DFT results

We ran PBEsol+DMFT on D022 NbPd3 (I4/mmm) (+3% biaxial strain in the (110) plane, other dimensions held) and found that its max. long-lived d moment (PM state) is 0.207 Bohr magnetons, its instantaneous d-shell moment (maximum over sites) is 1.792 Bohr magnetons and its m*/m_band is 1.168. When LiSr2AgO4 (P4/mmm) is calculated with vdW-DF2, the lowest zone-center optical phonon frequency (negative if imaginary) is 92.57 cm^-1. When C8H8BrNO2 (P21) (at 2 GPa) is calculated with r²SCAN+D3(BJ) (remark: without LO-TO splitting), the top zone-centre optical mode is 3621 cm^-1. We ran MS2 on InGaN2 (P-3m1) and found that its median ħω of optical transitions is 5.596 eV. We ran GW (G0W0 from HSE06) on C18H14O2Se2 (P-1) and found that its calculated lowest direct bandgap is 2.581 eV. When cubic perovskite SrSiO3 (-1.5% biaxial strain in (001), no Poisson relaxation) is calculated with r²SCAN0, the calculated lowest direct bandgap is 7.502 eV, the E_strained − E_unstrained is 8.458 meV/atom and the half-trace of the in-plane stress tensor (compression negative) is -9.197 GPa. When BiAs2PSe2Te4 (Pm) is calculated with r²SCAN+rVV10, the V/N is 28.2 A^3/atom. We ran PBEsol on BaS (P63/mmc) (+6.75% [0001]/[11-20] shear strain) and found that its calculated lowest direct bandgap is 2.060 eV. In the lab, unstrained BaS (NaCl structure, Fm-3m) shows a smallest direct gap of 3.94 eV (2 K, at X).